Computed values

* capacitor at V = 0 (film: wurtzite Al₀.₆₇Sc₀.₃₃N (0001), both electrodes: TiN (111) with Ti termination), 8 cation planes thick, ordered alloy with zigzag chains of the rarer cation, rock-salt TiN strained to fit the film, abrupt single-domain model, with Al in place of all the outermost cations at its top interface, at the top electrode: r²SCAN+rVV10 (remark: this method missed its lab check; the electrode is strained by up to 5.6%; includes any change in the interface's bonding) n-type SBH difference between polarization states (away from minus toward the electrode) -1.00 eV, effective screening length of the metal–ferroelectric interface -0.038 angstrom
* Mo/o-Hf₀.₅Zr₀.₅O₂/Mo stack in short circuit ((001)-oriented Pca2_1 film, (110)-oriented metal), 8 cation planes thick, ordered alloy, bcc Mo strained to fit the film, abrupt single-domain model, polarization counted from cubic fluorite, with 1/2 H added for each outermost cation at its top interface, at the bottom electrode: LDA on r²SCAN+rVV10 geometries (remark: the same calculation in r2SCAN+rVV10 missed its lab check; includes any change in the interface's bonding) n-type SBH difference between polarization states (away from minus toward the electrode) 0.13 eV
* W/o-ZrO₂/W stack in short circuit ((001)-oriented Pca2_1 film, (110)-oriented metal), 8 cation planes thick, bcc W strained to fit the film, abrupt single-domain model, polarization counted from cubic fluorite, with 1 O removed for each outermost cation at its top interface, at the top electrode: TASK on r²SCAN+rVV10 geometries (remark: the same calculation in r2SCAN+rVV10 missed its lab check; includes any change in the interface's bonding) n-type SBH difference between polarization states (away from minus toward the electrode) 0.97 eV
* shorted metal-ferroelectric-metal structure of Pca2_1 HfO₂(001) with Ti-terminated TiN(111) as top and bottom electrodes, 8 cation planes thick, rock-salt TiN strained to fit the film, abrupt single-domain model, polarization counted from cubic fluorite, with 1/2 O added and 1/2 H added for each outermost cation at its top interface, at the bottom electrode: spin-polarized r²SCAN+rVV10 on geometries relaxed without spin (remark: the same calculation in r2SCAN+rVV10 missed its lab check; includes any change in the interface's bonding) n-type SBH difference between polarization states (away from minus toward the electrode) -0.19 eV
* capacitor at V = 0 (film: wurtzite Ga₀.₆₇Sc₀.₃₃N (0001), both electrodes: VN (111) with N termination), 8 cation planes in the film, cation-ordered with zigzag chains of the minority species, lattice mismatch taken up by straining the rock-salt VN, sharp-interface monodomain model: PBEsol on r²SCAN+rVV10 geometries (remark: the same calculation in r2SCAN+rVV10 missed its lab check; an electrode reconstructed; includes any change in the interface's bonding) n-type SBH difference between polarization states (away from minus toward the electrode) 0.33 eV
* a shorted capacitor of polar (Pca21) Hf0.5Zr0.5O2 (001) between W(110) electrodes, 8 cation planes thick, ordered alloy, bcc W strained to fit the film, abrupt single-domain model, polarization counted from cubic fluorite, with Ti in place of the metal of the electrode's first plane at its top interface, at the top electrode: spin-polarized r²SCAN+rVV10 on geometries relaxed without spin (remark: the same calculation in r2SCAN+rVV10 missed its lab check; a band edge is near the Fermi level in r2SCAN+rVV10, so carriers may spill into the film; electrons in the film probably pin an interface's barrier; includes any change in the interface's bonding) n-type SBH difference between polarization states (away from minus toward the electrode) 0.91 eV
* shorted metal-ferroelectric-metal structure of Pca2_1 HfO₂(001) with V-terminated VN(111) as top and bottom electrodes, 8 cation layers, rock-salt VN strained to match the film, abrupt interfaces, single domain, polarization referenced to cubic fluorite: PBEsol with a finer k-mesh on r²SCAN+rVV10 geometries (remark: the same calculation in r2SCAN+rVV10 missed its lab check; includes any change in the interface's bonding) n-type SBH difference between polarization states (away from minus toward the electrode) -0.49 eV
* a shorted capacitor of polar (Pca21) Hf0.5Zr0.5O2 (001) between Hf-ended HfN(111) electrodes, 8 cation planes thick, ordered alloy, rock-salt HfN strained to fit the film, abrupt single-domain model, polarization counted from cubic fluorite: RPBE on r²SCAN+rVV10 geometries (remark: the same calculation in r2SCAN+rVV10 missed its lab check; the electrode is strained by up to 5.3%; includes any change in the interface's bonding) n-type SBH difference between polarization states (away from minus toward the electrode) 0.49 eV
* Ru/o-Hf₀.₅Zr₀.₅O₂/Ru stack in short circuit ((111)-oriented Pca2_1 film, (0001)-oriented metal), 6 cation planes thick, ordered alloy, hcp Ru strained to fit the film, abrupt single-domain model, polarization counted from cubic fluorite, with Mo in place of all the outermost cations and 1 O added for each outermost cation at its top interface, at the top electrode: PBEsol on r²SCAN+rVV10 geometries (remark: the same calculation in r2SCAN+rVV10 missed its lab check; rough, as the potential in the film isn't linear; includes any change in the interface's bonding) n-type SBH difference between polarization states (away from minus toward the electrode) 0.17 eV
* a shorted capacitor of wurtzite Zn0.67Mg0.33O (0001) between C-ended TiC(111) electrodes, 8 cation planes thick, ordered alloy with zigzag chains of the rarer cation, rock-salt TiC strained to fit the film, single domain: PBEsol with a finer k-mesh on r²SCAN+rVV10 geometries (remark: the same calculation in r2SCAN+rVV10 missed its lab check; the electrode is strained by up to 6.1%; an electrode reconstructed; an interface reacted; a band edge may be pinned at the Fermi level; includes any change in the interface's bonding) n-type SBH difference between polarization states (away from minus toward the electrode) 1.11 eV
* a shorted capacitor of polar (Pca21) ZrO2 (001) between Mo(110) electrodes, 8 cation planes thick, bcc Mo strained to fit the film, abrupt single-domain model, polarization counted from cubic fluorite, with 1/2 O removed and 1/2 N added for each outermost cation at its top interface, at the top electrode: LDA on r²SCAN+rVV10 geometries (remark: the same calculation in r2SCAN+rVV10 missed its lab check; includes any change in the interface's bonding) n-type SBH difference between polarization states (away from minus toward the electrode) 0.54 eV
* a shorted capacitor of tetragonal (P4mm) PbTiO3 (001) between Ru(0001) electrodes, 11 cation planes thick, ending in TiO2, hcp Ru strained to fit the film, abrupt single-domain model: PBEsol with a finer k-mesh on r²SCAN+rVV10 geometries (remark: the same calculation in r2SCAN+rVV10 missed its lab check; a band edge is near the Fermi level in r2SCAN+rVV10, so carriers may spill into the film; electrons in the film probably pin an interface's barrier; includes any change in the interface's bonding) n-type SBH difference between polarization states (away from minus toward the electrode) 0.12 eV
* short-circuited Pd(001)/wurtzite Al₀.₆₇Sc₀.₃₃N(0001)/Pd(001) capacitor, 8 cation monolayers, chemically ordered with zigzag rows of the minor cation, single-domain state, abrupt contacts to fcc Pd strained onto the film: PBEsol with a finer k-mesh on r²SCAN+rVV10 geometries (remark: the same calculation in r2SCAN+rVV10 missed its lab check; the electrode is strained by up to 6.7%; an electrode reconstructed; includes any change in the interface's bonding) n-type SBH difference between polarization states (away from minus toward the electrode) 0.50 eV
* short-circuited Rh(111)/wurtzite Al₀.₈₆B₀.₁₄N(0001)/Rh(111) capacitor, 8 cation monolayers, chemically ordered with zigzag rows of the minor cation, single-domain state, abrupt contacts to fcc Rh strained onto the film: RPBE on r²SCAN+rVV10 geometries (remark: the same calculation in r2SCAN+rVV10 missed its lab check; includes any change in the interface's bonding) n-type SBH difference between polarization states (away from minus toward the electrode) 0.82 eV
* shorted metal-ferroelectric-metal structure of Pca2_1 Hf₀.₅Zr₀.₅O₂(001) with Ti-terminated TiN(111) as top and bottom electrodes, 8 cation planes thick, ordered alloy, rock-salt TiN strained to fit the film, abrupt single-domain model, polarization counted from cubic fluorite, with 1/2 O added and 1/2 H added for each outermost cation at its top interface, at the bottom electrode: spin-polarized r²SCAN+rVV10 on geometries relaxed without spin (remark: the same calculation in r2SCAN+rVV10 missed its lab check; includes any change in the interface's bonding) n-type SBH difference between polarization states (away from minus toward the electrode) 0.58 eV
* metal-ferroelectric-metal stack of (001)-oriented Pca2_1 Hf₀.₅Zr₀.₅O₂ and Si-terminated CoSi₂(001) at zero bias, 8 cation planes thick, ordered alloy, fluorite-type CoSi2 strained to fit the film, abrupt single-domain model, polarization counted from cubic fluorite, with 1 O added for each outermost cation at its top interface, at the top electrode: RPBE on r²SCAN+rVV10 geometries (remark: the same calculation in r2SCAN+rVV10 missed its lab check; the electrode is strained by up to 5.1%; an electrode reconstructed; includes any change in the interface's bonding) n-type SBH difference between polarization states (away from minus toward the electrode) 0.23 eV